{"compound": "NaLi2H3", "space_group": "P-3m1", "method": "hybrid DFT (HSE06)", "theoretical band gap Eg [eV]": 4.87}
{"compound": "Rb₄Ba₅W₇O₂₈", "space_group": "#81", "method": "DFT (r2SCAN)", "remark": "without LO-TO splitting", "highest Γ-point phonon frequency [cm⁻¹]": 947}